LDA gives RbAg4In6 (P-6m2) a density of states within about 0.4 eV of the Fermi energy of 0.334 states/eV per atom.
PBEsol predicts that In2PSb (No. 160) has a density of states within about 0.4 eV of the Fermi energy of 0.072 states/eV per atom.
PBEsol gives Sb_Ti in barium niobium titanium oxide (Ba2NbTiO6) (No. 123) (1 out of 4) a density of states within about 0.4 eV of the Fermi energy of 0.165 states/eV per atom.
PBEsol gives Sb substituting for Si (12-fold site) in C49 TiSi2 (Cmcm) (25% Sb) a density of states within about 0.4 eV of the Fermi energy of 0.544 states/eV per atom.
r2SCAN predicts that NaFe4Sb12 (Im-3) has a density of states within about 0.4 eV of the Fermi energy of 0.379 states/eV per atom, an electron spin polarization in an energy window around EF of -74.14 % and a maximum site-projected spin moment of 1.117 μ_B. In experiments on it, the ordered moment is 0.6 μB (filled skutterudite, powder, for Fe, 2 K, neutron diffraction).
r2SCAN predicts that Cu substituting for Pt (next to 4 Ge, 4 Pt and 2 Si) in Pt2GeSi (Pmc21) (1 in 16) has a density of states within about 0.4 eV of the Fermi energy of 0.252 states/eV per atom.
rev-vdW-DF2 gives Nb_Mo^{0} in niobium molybdenum carbide (NbMoC2) (No. 164) (36 atoms per supercell) a density of states within about 0.4 eV of the Fermi energy of 0.591 states/eV per atom.
PBEsol predicts that Cl_C in NbTiCN (No. 160) (7.69% Cl substitution) has a density of states within about 0.4 eV of the Fermi energy of 0.364 states/eV per atom.
PBEsol gives Co8FeSe4S4 (No. 139) a density of states within about 0.4 eV of the Fermi energy of 0.527 states/eV per atom.
PBEsol predicts that Si4GeC3 (No. 215) has a density of states within about 0.4 eV of the Fermi energy of 0.126 states/eV per atom and an E_mix (ref. SiC and SiGe, both F-43m) of 396.4 meV per atom.
PBE gives As_Fe^{0} (9-fold site) in Cu2Sb-type Fe2As (24 atoms per supercell) a density of states within about 0.4 eV of the Fermi energy of 0.954 states/eV per atom, an electron spin polarization in an energy window around EF of -42.73 %, a total spin magnetic moment of the cell of 22.28 μ_B and a maximum site-projected spin moment of 2.545 μ_B.
r2SCAN gives NbTi3CN3 (No. 160) a density of states within about 0.4 eV of the Fermi energy of 0.373 states/eV per atom.
LDA gives V_Ga^{0} (4-fold site) in AlGaNAs (No. 156) (32 atoms per supercell) a density of states within about 0.4 eV of the Fermi energy of 0.142 states/eV per atom.
TPSS gives Zn substituting for Ag (site 1 of 2) in ε-Ag3Sn (Pmmn) (16.7% Zn) a density of states within about 0.4 eV of the Fermi energy of 0.267 states/eV per atom.
LDA predicts that V_Re^{0} (site 1 of 2) in Re (No. 194) (36 atoms per supercell) has a density of states within about 0.4 eV of the Fermi energy of 0.819 states/eV per atom.
LDA predicts that niobium tungsten telluride (NbWTe4) (No. 187) (remark: doubtful) has a density of states within about 0.4 eV of the Fermi energy of 0.470 states/eV per atom.
PBE predicts that intermetallic Mn2Al5 (No. 127) has a density of states within about 0.4 eV of the Fermi energy of 0.497 states/eV per atom, an electron spin polarization in an energy window around EF of -23.33 % and a maximum site-projected spin moment of 1.988 μ_B.
r2SCAN predicts that S_N (site 2 of 4) in Zr8CN7 (No. 2) (1 out of 14) has a density of states within about 0.4 eV of the Fermi energy of 0.290 states/eV per atom.
PBEsol predicts that tungsten molybdenum silicide (W2Mo3Si3) (No. 72) has a density of states within about 0.4 eV of the Fermi energy of 0.586 states/eV per atom.
PBEsol gives V_Ti^{0} in hafnium titanium ruthenium nitride (HfTiRuN3) (No. 156) (24 atoms per supercell) (remark: doubtful: the average over energy may be far from the value at the Fermi level itself, and can even change the other way) a density of states within about 0.4 eV of the Fermi energy of 0.155 states/eV per atom.
PBE gives a neutral Cu-on-Al antisite in Al2Cu (P-3m1) (27-atom cell) a density of states within about 0.4 eV of the Fermi energy of 0.297 states/eV per atom.
r2SCAN predicts that V_C^{0} (site 1 of 3) in zirconium tantalum carbide (ZrTa5C6) (No. 164) (48 atoms per supercell) has a density of states within about 0.4 eV of the Fermi energy of 0.281 states/eV per atom.
PBE gives Pd substituting for Pt in Pt (Fm-3m) (1 in 27) a density of states within about 0.4 eV of the Fermi energy of 1.549 states/eV per atom.
r2SCAN predicts that Pb substituting for Cd in Pt3Cd (Pm-3m) (1 in 8) has a density of states within about 0.4 eV of the Fermi energy of 0.771 states/eV per atom.
r²SCAN+rVV10 gives intermetallic LiMg14Sn (No. 38) a density of states within about 0.4 eV of the Fermi energy of 0.367 states/eV per atom.
PBEsol gives Cu_Ni (site 1 of 2) in intermetallic Ni3RuPt2 (No. 12) (16.7% Cu substitution) a density of states within about 0.4 eV of the Fermi energy of 1.464 states/eV per atom, an electron spin polarization in an energy window around EF of -7.01 %, a total spin magnetic moment of the cell of 1.291 μ_B and a maximum site-projected spin moment of 0.319 μ_B.
PBE predicts that V_Ti^{0} in hafnium titanium carbide (Hf2TiC3) (No. 164) (24 atoms per supercell) has a density of states within about 0.4 eV of the Fermi energy of 0.290 states/eV per atom.
r2SCAN predicts that Al_Sn in A15 SnNb3 (No. 223) (1 out of 8) has a density of states within about 0.4 eV of the Fermi energy of 1.111 states/eV per atom.
LDA predicts that Ag_Ni (9-fold site) in intermetallic Ni2Al5 (No. 194) (1 out of 8) has a density of states within about 0.4 eV of the Fermi energy of 0.330 states/eV per atom.
LDA predicts that niobium tungsten sulfide (NbWS4) (No. 6) has a density of states within about 0.4 eV of the Fermi energy of 0.418 states/eV per atom.
r2SCAN gives TiTaNbHf2C5 (No. 44) a density of states within about 0.4 eV of the Fermi energy of 0.241 states/eV per atom and an E_mix (ref. Hf2NbTi2C5 and Hf2NbTa2C5, both Imm2) of -20.94 meV per atom.
rev-vdW-DF2 gives Sb_S in WNbS2Se2 (No. 187) (1 out of 8) a density of states within about 0.4 eV of the Fermi energy of 0.401 states/eV per atom.